Crystal	Space group	Case	Theory	Remark	Result
TiN(100) (clean surface)	-	N atom (bonded to N and C, and to Ti of the surface) of intact adsorbed benzotriazole, surface concentration Γ = 0.86 nm⁻²	r2SCAN ΔSCF on r2SCAN+rVV10 geometries	its lab check passed, but had no case like this	N 1s binding energy (referenced to the Fermi level, calibrated to one measured line) 399.27 eV; N 1s chemical shift referenced to the substrate's own N 1s line 2.05 eV; initial-state contribution to the substrate-referenced nitrogen 1s binding-energy shift 1.86 eV; N 1s final-state shift vs. the substrate line 0.19 eV
4H-SiC	P63mc	interstitial H, net spin 0 μB at charge +1 and 1 μB at charge 0	DD-r2SCAN	one charge is never the lowest (negative U); from an extrapolated curve; such values missed their lab check	Franck–Condon relaxation energy in charge state 0 after a vertical transition from charge state +1 1.62 eV
α-cristobalite SiO₂(101) surface with a single-silanol density of 4.9 nm⁻²	-	reaction Ge-O-H* + Hf(NMe2)4 → Ge-O-Hf(NMe2)3* + HNMe2 (next cycle's ligand exchange; following O-H* + GeCl4 → O-GeCl3* + HCl and then O-GeCl3* + H2O → O-GeCl2(OH)* + HCl and then O-GeCl2(OH)* + H2O → O-GeCl(OH)2* + HCl and then O-GeCl(OH)2* + H2O → O-Ge(OH)3* + HCl; the grafted Ge is bonded to one O of the surface), in-plane supercell area 1.63 nm²	r2SCAN+rVV10	-	Bader atomic charge Q(Hf) of the reacting atom in the transition-state structure 2.48 e; Bader atomic charge Q(N) of the reacting atom in the transition-state structure -1.23 e
nitrogen adatom on a clean copper (100) surface	-	at an adsorbate coverage of 0.99 per square nanometre	vdW-DF2	the same calculation in r2SCAN+rVV10 missed its lab check	adsorption energy, negative when adsorption is favourable -4.08 eV; adsorption energy using one-half the total energy of free N₂ as the zero 1.03 eV
amorphous InGaZnO_x (In/Ga/Zn molar ratio 3/1/2)	-	O atom (neighbours Ga at 1.87 Å (which has 3 O), In at 2.06 Å (5 O), In at 2.15 Å (6 O); 3.54 Å from the defect) at an O vacancy holding one H (charge -1; as H on metal; the missing O was bonded to 2 In, 1 Ga and 1 Zn; nearest metals Ga at 1.9 Å, Zn at 1.9 Å, In at 2.1 Å, In at 2.3 Å and In at 3.7 Å)	HSE06 on r2SCAN geometries	such values missed their lab check; a learned potential made the glass; metals trap two of the electrons, and in HSE06 such forms are almost never as stable as charge +1	¹⁷O quadrupole coupling C_Q (eQV_zz/h) 5.63 MHz; η (EFG) 0.40
clean monoclinic HfO₂(001) surface	-	Cl atom (bonded to Mo, and to Hf of the surface) of intact adsorbed MoO2Cl2, surface concentration Γ = 0.95 nm⁻²	r2SCAN ΔSCF on r2SCAN+rVV10 geometries	not checked against measurements; the surface is metastable, as it has a lower form; partly dissociated, with a bond stretched by over 18%; at best metastable, as a reacted form is lower; a bond of the surface opens	ΔBE(Cl 2p3/2) vs. Cl bonded to Mo in MoO₂Cl₂(g) -2.73 eV; ΔBE_initial(Cl 2p3/2) vs. Cl bonded to Mo in MoO₂Cl₂(g) -1.48 eV; Cl 2p3/2 final-state shift (screening part only) vs. Mo-bonded Cl in MoO₂Cl₂(g) -1.25 eV
amorphous In-Ga mixed oxide with a molar In-to-Ga ratio of 3:1	-	O atom (bonded to 4 In; 2.52 Å from the defect) at an O vacancy holding one H (charge -1; as H on metal; the missing O was bonded to 4 In; nearest metals Ga at 1.6 Å, In at 2.2 Å, In at 2.3 Å, In at 2.6 Å and In at 3.7 Å)	HSE06 on r2SCAN geometries	such values missed their lab check; a learned potential made the glass; it may ionize in a larger cell; metals trap two of the electrons, and in HSE06 such forms are almost never as stable as charge +1	¹⁷O quadrupole coupling C_Q (eQV_zz/h) 3.09 MHz
amorphous InGaZnO4	-	O atom (bonded to 1 In, 1 Ga and 1 Zn; to 1 In, 2 Ga and 1 Zn without the defect; 2.71 Å from the defect) at an O vacancy holding two H (charge +2; as one H on metal and a hydroxyl; the missing O was bonded to 1 In, 1 Ga and 1 Zn; nearest metals Zn at 1.9 Å, Ga at 2.0 Å, In at 2.5 Å, Ga at 2.7 Å and Ga at 3.1 Å)	HSE06 on r2SCAN geometries	such values missed their lab check; a learned potential made the glass; the sign means little, as η is near 1	¹⁷O quadrupole coupling C_Q (eQV_zz/h) -3.57 MHz
Se vacancy with added H near the interface of amorphous HfO2 on monolayer WSe2	-	d = 1.6 Å from interface 1 into ML WSe₂	r2SCAN+rVV10	one site in one model; the passivant doesn't stay bonded at the defect; its depth differs with its charge; not checked against measurements	binding energy (positive if bound) relative to interstitial H 0.3 Å into the monolayer WSe2 (Fermi level at the VBM of monolayer WSe2) -0.43 eV
wurtzite ZnO	-	(0001) film at 0% biaxial strain, lowest unconstrained path found for polarization reversal in 48 formula units	r2SCAN	not checked against measurements	polarization switching barrier 63.7 meV per formula unit
gas-phase dissociation Y(SMe)3⁺ → Y(SMe)2 + SMe⁺	-	-	ωB97M-V//ωB97X-D3(BJ)	not checked against measurements	E_diss at 0 K 5.06 eV
aqueous-phase [Fe(NH₃)₅(H₂O)]2+	-	octahedron, 2S+1 = 5	ωB97M-V/SMD//B3LYP-D4 with no outer waters	-	partial charge on Fe from IAO population analysis 1.38 e; average IAO charge per NH3 ligand 0.11 e; IAO-derived charge of the aquo ligand 0.07 e; IAO charge on the most positive H 0.425 e; integrated spin density on Fe 3.78